DFT results

| Crystal | Case | Theory | Remark | Result |
|---|---|---|---|---|
| dehydrated a-SiO₂ surface carrying free OH groups (1.4 per nm²) alongside strained, exposed Si atoms | N atom (bonded to 2 C and Hf; one of 2 alike) of intact adsorbed Hf(NEtMe)4, coverage 0.69 per nm² | PBEsol ΔSCF on r²SCAN+rVV10 geometries | its lab check passed, but had no case like this; one small patch, and a learned potential made the glass; the surface is metastable, as it has a lower form; at best metastable, as a reacted form is lower | core-level N 1s binding energy (from the vacuum level of the adsorbate-free surface, calibrated to one measured line) 403.20 eV |
| β-Si₃N₄(0001) (6.0 NH₂/nm², 6.0 NH/nm²) | surface N atom (bonded to H and Si, and to Si of the adsorbate; donating an H bond to N; 0.1 Å below the adsorbate-free surface's top heavy atom) beside the adsorbed product of the step N-H* + SiCl4 → N-SiCl3* + HCl, coverage 0.67 per nm² | HSE06 ΔSCF on r²SCAN+rVV10 geometries | its lab check passed, but had no case like this; the product may have lower forms | core-level N 1s binding energy (from the vacuum level of the adsorbate-free surface, calibrated to one measured line) 401.70 eV; core-level N 1s binding-energy shift (relative to the substrate's own line) 1.27 eV |